First-principles data

SrTiO3 (perovskite, 8 f.u. cell, 4 Ba in place of Sr), one quasi-random cell, (001) film at -1% biaxial strain, space group P42mc, pseudocubic axes a ≤ b
functional: DFT (LDA)
remark: the same calculation in r2SCAN+rVV10 missed its lab check; for one orientation of the dopants; the cell is polar, so this may be a frozen ferroelectric's response; r2SCAN+rVV10 missed a lab check of how strain shifts anatase's soft mode; omits the quantum motion that keeps real SrTiO3 non-polar
wavenumber of the soft transverse optical phonon polarised along a: 100 cm⁻¹
frequency of the soft mode polarized along b: 100 cm⁻¹
frequency of the soft mode polarized along c: 106 cm⁻¹
soft-mode fraction of the ionic dielectric constant along a: 0.38
fraction of the b-axis ionic permittivity due to the soft mode: 0.38
soft-mode fraction of the ionic dielectric constant along c: 0.12

perovskite SrTiO3, (111) film clamped to the lattice of BaSnO3, space group Cc, pseudocubic axes a ≤ b ≤ c
functional: DFT (LDA)
remark: the same calculation in r2SCAN+rVV10 missed its lab check; the cell is polar, so this may be a frozen ferroelectric's response; r2SCAN+rVV10 missed a lab check of how strain shifts anatase's soft mode; omits the quantum motion that keeps real SrTiO3 non-polar
wavenumber of the soft transverse optical phonon polarised along a: 126 cm⁻¹
frequency of the soft mode polarized along b: 78 cm⁻¹
frequency of the soft mode polarized along c: 78 cm⁻¹
soft-mode fraction of the ionic dielectric constant along a: 0.29
fraction of the b-axis ionic permittivity due to the soft mode: 0.26
soft-mode fraction of the ionic dielectric constant along c: 0.25

Ruddlesden-Popper Sr3Ti2O7 with 2 La for Sr and 2 Na for Sr in 2 formula units, lowest arrangement found, stress-free, space group Cc, the ideal Ruddlesden-Popper cell's axes a ≤ b
functional: DFT (LDA)
remark: the same calculation in r2SCAN+rVV10 missed its lab check; the cell is polar, so this may be a frozen ferroelectric's response
wavenumber of the soft transverse optical phonon polarised along a: 202 cm⁻¹
frequency of the soft mode polarized along b: 202 cm⁻¹
frequency of the soft mode polarized along c: 158 cm⁻¹
soft-mode fraction of the ionic dielectric constant along a: 0.10
fraction of the b-axis ionic permittivity due to the soft mode: 0.10
soft-mode fraction of the ionic dielectric constant along c: 0.14

perovskite polymorph of CaTiO3, (001) layer biaxially strained by +1%, P21 space group, pseudocubic a axis no longer than b
functional: DFT (LDA)
remark: the same calculation in r2SCAN+rVV10 missed its lab check; functionals disagree on how polar it is; the cell is polar, so this may be a frozen ferroelectric's response; its symmetry isn't settled; r2SCAN+rVV10 missed a lab check of how strain shifts anatase's soft mode
wavenumber of the soft transverse optical phonon polarised along a: 33 cm⁻¹
frequency of the soft mode polarized along b: 6 cm⁻¹
frequency of the soft mode polarized along c: 6 cm⁻¹
soft-mode fraction of the ionic dielectric constant along a: 0.94
fraction of the b-axis ionic permittivity due to the soft mode: 1
soft-mode fraction of the ionic dielectric constant along c: 0.58